Calculated properties

DD-PBE0 on HSE06 geometries run on m-hafnium dioxide, complex of sulfur incorporated on the oxygen sublattice and barium incorporated on the hafnium sublattice, charge +1, spin 1/2, on the O site with 3 Hf at a mean 2.08 Å, about C1 symmetry, nucleus: Hf with 7 O at 2.09 to 2.27 Å and 1 S at 2.54 Å, 2.54 Å from the atom with the most spin (remark: this charge is never the stable one; the isotropic part lacks core polarization) finished: isotropic component of the ¹⁷⁷Hf hyperfine tensor = -6.34 MHz, ¹⁷⁷Hf dipolar HFC A_dip (A∥ = A_iso + 2A_dip) = 0.34 MHz